At the PBEsol level, the copper titanium telluride Cu4TiTe4 in I-42m, tetragonal (+0.75% uniaxial strain parallel to [110]) (remark: doubtful) shows a static dielectric constant ε0 of 14.3.
According to r2SCAN, Sc4Se3STe2 in C2, monoclinic (+1% (010) biaxial strain) has a static dielectric constant ε0 of 21.3.
At the PBEsol+D3(BJ)-ATM level, the cesium sodium indium hydride Cs2NaInH6 in Fm-3m, cubic shows a static dielectric constant ε0 of 9.7.
At the r2SCAN level, MgGeP2O8 in C2/m, monoclinic (+1% uniaxial strain parallel to [001]) shows a static dielectric constant ε0 of 8.7.
At the PBEsol level, the cesium lead fluoride Cs2PbF6 in P-3m1, trigonal (at a pressure of 6 GPa) shows a static dielectric constant ε0 of 6.1.
According to PBEsol, BaSr2Tl3S3Cl3 in Cm, monoclinic (+1% (001) biaxial strain) has a static dielectric constant ε0 of 10.7.
According to PBEsol, the beryllium magnesium sulfide BeMg3S4 in P-43m, cubic has a static dielectric constant ε0 of 7.2.
According to r2SCAN, the cesium yttrium cadmium bromide CsYCdBr6 in P312, trigonal has a static dielectric constant ε0 of 6.6.